Simulation summary

| compound | symmetry | method | calculated minimum direct energy gap [eV] |
|---|---|---|---|
| W3MoS6Te2 | Pm | optB88-vdW | 1.413 |